Computed values

Crystal  System  Theory  Remark  Total ionization cross section at an incident electron energy of 50 eV [Å²]  Total ionization cross section at an incident electron energy of 70 eV [Å²]  Total ionization cross section at an incident electron energy of 100 eV [Å²]  Total ionization cross section at an incident electron energy of 200 eV [Å²]  Total ionization cross section at an incident electron energy of 500 eV [Å²]  Total ionization cross section at an incident electron energy of 1000 eV [Å²]
gaseous IrCp(C4H6)  name: (butadiene)(cyclopentadienyl)iridium  binary-encounter-Bethe (BEB) theory on Hartree-Fock orbitals with an ωB97M-V threshold  not checked against measurements; Hartree-Fock's electronic state may differ from DFT's  25.2  26.5  25.8  20.4  12.0  7.29
gaseous MoCpCl(CO)2  name: dicarbonylchloro(cyclopentadienyl)molybdenum  binary-encounter-Bethe (BEB) theory on Hartree-Fock orbitals with an ωB97M-V threshold  not checked against measurements; Hartree-Fock's electronic state may differ from DFT's; a ground state's spin is unsure  21.4  23.0  22.7  18.4  11.0  6.73